* theta-aluminium oxide, gallium–vacancy defect pair (Ga$_\text{Al}$–Vac$_\text{Al}$), charge -2, spin 1/2, on the Al site with 4 O at a mean 1.77 Å and the Al site with 4 O at a mean 1.77 Å, about C1 symmetry, nucleus: Al with 6 O at 1.81 to 2.09 Å, part of the defect, 6.33 Å from the atom with the most spin: HSE06 hybrid DFT (remark: the isotropic part lacks core polarization) aluminum-27 A-tensor principal value closest to zero -0.09 MHz, ²⁷Al principal hyperfine constant A$_{ii}$ (middle in magnitude) 0.11 MHz, largest-magnitude principal component of A(²⁷Al) -0.11 MHz
* wurtzite AlN [P63mc], Zn on Al's site next to interstitial H, charge +1, spin 1/2, about Cs symmetry, nucleus: Al with 4 N at 1.88 to 1.90 Å, 4.94 Å from the atom with the most spin, mean of 2 alike: HSE06 hybrid DFT (remark: rough, as it's sensitive to the k-mesh; the isotropic part lacks core polarization) aluminum-27 A-tensor principal value closest to zero -2.95 MHz, ²⁷Al principal hyperfine constant A$_{ii}$ (middle in magnitude) -7.90 MHz, largest-magnitude principal component of A(²⁷Al) -8.05 MHz